DFT results

Crystal, System, Functional, Remark, Ionisation energy [eV]
In3GaSe4, "sheet, +2% biaxial strain in its plane", HSE06@PBE, doubtful, 6.25
W3S5Te, "two-dimensional (2D) nanosheet, in-plane strain: +1.5%, biaxial", GGA-PBEsol, doubtful, 5.14
IrNbS4, "two-dimensional (2D) nanosheet, fixed TaNbS4 cell", rSCAN, -, 5.20
BiSbS3, "two-dimensional (2D) nanosheet, in-plane strain: -0.8%, biaxial", optB88-vdW, doubtful, 6.51
CrAlBr6, two-dimensional (2D) nanosheet, GGA-PBEsol, -, 6.38
SnGe5S3Se3, two-dimensional (2D) nanosheet, PBE+SOC, doubtful, 4.38
Sn3GeSSe7, sheet, SCAN, doubtful, 6.17
MoSeTe, two-dimensional (2D) nanosheet, GGA-PBEsol, -, 5.04
HfSn2S5Se, "two-dimensional (2D) nanosheet, in-plane strain: -0.75%, biaxial", HSE06@PBE, doubtful, 6.82
Al2SeS, "two-dimensional (2D) nanosheet, fixed Ga2SeS cell", r²SCAN, -, 6.15
SnPt2Se6, "two-dimensional (2D) nanosheet, fixed SnPt2S6 cell", r²SCAN, -, 5.39
Bi2SSeTe, sheet, LAK, doubtful, 6.56
H2MnO2, "two-dimensional (2D) nanosheet, in-plane strain: -1%, biaxial", PW91, -, 2.01
Ga2SeS, "sheet, +1% uniaxial strain along a shortest lattice vector", PBE+D3(BJ), doubtful, 5.85
Ga4N3Cl3, "two-dimensional (2D) nanosheet, uniaxially strained by +1% along a shortest lattice vector", HSE06@PBE, doubtful, 7.50
HfZrS4, "sheet, +3% biaxial strain in its plane", r2SCAN+rVV10, -, 6.95